Computed values

RPBE//rev-vdW-DF2 gives the reaction AlH(Me-amd)* → AlH* + Me-amd* on Ir(111) (Me-amd: N,N'-dimethylacetamidinate) (remark: this method puts whole depositions too far uphill; a bond is so stretched that an adsorbate may be little more than its pieces) an energy of reaction with all species adsorbed separately of 1.26 eV. PBE0-D3(BJ) on r2SCAN+rVV10 geometries gives the reaction Si-O + HBr → Si-Br + H-O of one molecule with one Si-O bond in organosilicate glass (SiCOH) with CH2 as a quarter of its bridges (modelled as Si32C16O48H32) (at one 1.63 Å bond picked for a low transition state, with the attacked Si bonded to 3 O and 1 C, and the leaving O to 2 Si at an angle of 130° to the bond) (remark: the same calculation in r2SCAN+rVV10 missed its lab check on reaction energies; the glass is a bond-switching model; the attacked bond doesn't fully break) a ΔE_rxn (vs. free molecule + empty glass, negative = favourable) of 0.51 eV. RPBE//r2SCAN+rVV10 predicts that the reaction O-H* + Zr(NMe2)4 → O-Zr(NMe2)3* + HNMe2 (first ligand exchange) on hydroxylated (010) surface of β-Ga2O3 with terminal and bridging OH densities of 5.8 and 5.8 nm⁻², respectively (lateral cell area of 1.37 nm²) (remark: not checked against measurements) has a best-site reaction energy including product desorption, from separated reactants to separated products (best of the sites found) of 0.07 eV. rev-vdW-DF2 predicts that the reaction ScCl* → Sc* + Cl* on Al/Sc-terminated Al3Sc(111) precovered with 13.8 Al per nm² (lateral cell area: 1.16 nm²) (remark: this method puts whole depositions too far uphill) has an energy of reaction with all species adsorbed separately of 1.22 eV. optB88-vdW//r2SCAN+rVV10 predicts that the reaction OH* + H2 → H* + H2O on wurtzite CoO(0001) with 5.7 bridging OH per nm² (a model of native cobalt oxide) (slab cell with a surface area of 1.40 nm²) (remark: not checked against measurements; this method nearly closes the oxide's gap) has an energy change of reaction from isolated reactants to adsorbed products of 0.05 eV, a ΔE, separated reactants → separated products of 1.06 eV, a ΔE, separated reactants → separated products, annealed surface of 0.64 eV and a byproduct desorption energy, E_des of 1.01 eV. r2SCAN+rVV10//rev-vdW-DF2 gives the reaction RuOF* → RuO* + F* on Ru(0001) precovered with 5.9 I per nm² (1.02 nm² cell) (remark: this method puts whole depositions too far uphill) an energy of reaction with all species adsorbed separately of -0.41 eV. HSE06-D3(BJ)//r2SCAN+rVV10 gives the reaction O-H* + MoOCl4 → O-MoOCl3* + HCl at a full inhibitor layer of bis(dimethylamino)dimethylsilane (bound by SiMe2(NMe2)2 + H* → SiC4H12N* + C2H7N; 2.1 per nm²) on amorphous SiO2 with 4.1 OH/nm² (slab cell with a surface area of 1.45 nm²) (remark: not checked against measurements; one patch of a glass that a learned potential made; the slab has a lower form) a ΔE, separated reactants → separated products of 0.23 eV. RPBE//rev-vdW-DF2 gives Cl* + SiH4* → HCl* + SiH3* on Si-terminated C54-structured TiSi2(111) (remark: not checked against measurements; a pose with a barely broken bond is lower) an energy of reaction with all species adsorbed separately of 0.62 eV. r2SCAN+rVV10//rev-vdW-DF2 gives the reaction CH3O* → CH3* + O* on Ni-terminated δ-Ni2Si(100) (axes b < a < c) (remark: not checked against measurements) an energy of reaction with all species adsorbed separately of -0.46 eV. r2SCAN+rVV10//rev-vdW-DF2 gives the reaction chain-C6* → CCCC* + C2* on Si-terminated tetragonal MoSi2(112) (chain-C6: a chain of bare carbon atoms) (remark: not checked against measurements) an energy of reaction with all species adsorbed separately of 1.29 eV. rev-vdW-DF2 gives decomposition of surface-bound cyclo[CH(SiI3)CHCHCHCH] to surface cyclopentadienyl and surface SiI3 on NbSi2(10-12) terminated by Si (remark: not checked against measurements) an energy of reaction with all species adsorbed separately of -0.72 eV. rev-vdW-DF2 gives *IrF2 → *IrF + *F on the Al/Ir-terminated IrAl(110) facet (remark: this method puts whole depositions too far uphill) an energy of reaction with all species adsorbed separately of -0.47 eV. rev-vdW-DF2 on r2SCAN+rVV10 geometries gives the reaction Mg-O + H2O → Mg-OH + H-O of one molecule with one Mg-O bond in CaMgSi2O6 glass (at one 1.91 Å bond picked as typical, with the attacked Mg bonded to 4 O, and the leaving O to 1 Si, 1 Mg and 1 Ca at angles of 98° and 142° to the bond) (remark: the same calculation in r2SCAN+rVV10 missed its lab check on reaction energies; a learned potential made the glass; other bonds change too; the search is unsure in glasses with a metal; the attacked bond doesn't fully break) a ΔE_rxn (vs. free molecule + empty glass, negative = favourable) of 0.81 eV. rev-vdW-DF2 predicts that the reaction Rh(CH3C(O)CHC(CH2)O)(acac)2* → Rh(acac)2* + CH3C(O)CHC(CH2)O* on Rh(111) (acac: acetylacetonate) (remark: this method puts whole depositions too far uphill) has an energy of reaction with all species adsorbed separately of -0.39 eV. r2SCAN+rVV10//rev-vdW-DF2 predicts that the reaction of adsorbed Ru(C2H5)Cl(CO)3 with adsorbed H to form adsorbed RuCl(CO)3 and adsorbed C2H6 on the Al-terminated (100) facet of RuAl (remark: this method puts whole depositions too far uphill) has an energy of reaction with all species adsorbed separately of -1.06 eV. r2SCAN+rVV10 gives the ligand transfer Cl* + Zn(C2H5)2 → C2H5* + ZnCl(C2H5), which hands C2H5 to a top Cu atom (originally bonded to 4 Cl) on (001) facet of CuCl2 (A = 1.67 nm² per surface cell) (remark: not checked against measurements; a lower magnetic state may exist; the product has a lower form) an E_rxn, isolated reactants to isolated products of 0.52 eV and a reaction energy of the product desorption step of 1.31 eV. rev-vdW-DF2//r2SCAN+rVV10 predicts that the reaction MoOCl4 → MoOCl3* + Cl* at a full inhibitor layer of butanethiol (bound by BuSH → C4H9S* + ½ H2; 5.6 per nm²), less one molecule per cell, on clean TiN(100) (slab cell with a surface area of 1.78 nm²) (remark: not checked against measurements; other bonds change too; the inhibitors move aside, over an unknown barrier; the reference layer relaxed to a lower form) has an energy change of reaction from isolated reactants to adsorbed products of -1.42 eV. RPBE//rev-vdW-DF2 predicts that TiBr4* + AlI2* → AlBrI2* + TiBr3* on Al3Ti(110) (Al termination) (remark: this method puts whole depositions too far uphill; the program warned about an electronic state) has an energy of reaction with all species adsorbed separately of 0.07 eV. HSE06-D3(BJ)//r2SCAN+rVV10 gives the reaction O-H* + SiMe3(NMe2) → O-SiMe3* + HNMe2 (SiMe3(NMe2) = (dimethylamino)trimethylsilane) on amorphous HfO2 with 6.7 OH/nm² (slab cell with a surface area of 1.19 nm²) (remark: not checked against measurements; one patch of a glass that a learned potential made; other bonds change too) a ΔE, separated reactants → separated products of -0.55 eV and a byproduct desorption energy, E_des of 0.67 eV. RPBE//rev-vdW-DF2 gives CCCH2CH(O)O* → CCCHCH(O)O* + H* on W(110) (remark: not checked against measurements) an energy of reaction with all species adsorbed separately of 0.31 eV. rev-vdW-DF2//r2SCAN+rVV10 predicts that the reaction MoO2Cl2 → MoO2Cl* + Cl* on amorphous InGaZnO4 with 6.9 OH/nm² (slab cell with a surface area of 1.16 nm²) (remark: not checked against measurements; one patch of a glass that a learned potential made; the slab has a lower form) has an energy change of reaction from isolated reactants to adsorbed products of -1.93 eV. RPBE//rev-vdW-DF2 predicts that the reaction Ni(CH2CHCH2)(Cp)* → Ni(CH2CHCH2)* + (Cp)* on Ni/Si-terminated NiSi(111) (remark: this method puts whole depositions too far uphill) has an energy of reaction with all species adsorbed separately of -1.96 eV. RPBE//r2SCAN+rVV10 predicts that the reaction O-H* + Zr(NMe2)4 → O-Zr(NMe2)3* + HNMe2 (first ligand exchange) on m-ZrO2(001) surface hydroxylated with 7.5 bridge-bonded OH per nm² (lateral cell area of 1.07 nm²) (remark: not checked against measurements) has a best-site reaction energy including product desorption, from separated reactants to separated products (best of the sites found) of -0.33 eV. rev-vdW-DF2 gives the reaction SiCl2F2* → SiCl2F* + F* on Si-terminated Mo5Si3(110) (remark: not checked against measurements) an energy of reaction with all species adsorbed separately of -0.61 eV.